formula, symmetry, system, functional, result
Sc6TcPd5, Cmmm, (132) surface, r²SCAN, vacuum work function 3.82 eV
HfNi₃, Pmmn, "(0 2 1) facet, spin polarization neglected", r²SCAN+rVV10, surface energy γ 2.69 J/m²
(As₃S₄)(AsF₆), Pbcm, -, HSE, calculated electronic band gap 3.20 eV
Cu₂SiTe₂Se, Cmc2₁, -, r²SCANh, magnetic moment 0.00 μB/atom
Hg₃TeSe₂, Cc, -, HSE, calculated electronic band gap 0.00 eV
FeRh₆In₃, P2₁/m, -, r²SCAN, volume per atom 15.4 Å³ per atom
Cs₂AgTaS₄, Fddd, -, r²SCAN+rVV10, B_0 19 GPa
Ca₂Pt₂Ag, Immm, "neutral Pt vacancy, platinum chemical potential at its upper limit", r²SCAN, defect formation enthalpy ΔH_f 2.11 eV
Tb₂Ni₂Zn, Immm, -, r²SCAN, G 34 GPa; Young's modulus 90 GPa
CaPtSi, P2₁3, (5 2 0) facet, r²SCAN, vacuum work function 3.79 eV
NiIrGa, C2/m, -, r²SCAN, formation energy -0.30 eV per atom
Sc₅ZrCo₄, P4/mmm, -, r²SCAN, magnetic moment 0.00 μB/atom